1. In₂Ga₂AsP₃ (C2, #5), wavelength: 670, thickness: 2000, diameter: 20, bias: 3, gap: HSE06, bands: semilocal: AMSET (on r2SCAN's bands) mobility of electrons in the photodiode 2863.9 cm²/(V s), mobility of holes in the photodiode 239.2 cm²/(V s)
2. Ta3Sb (Pm-3n): r²SCAN magnetic moment 0.00 μB per atom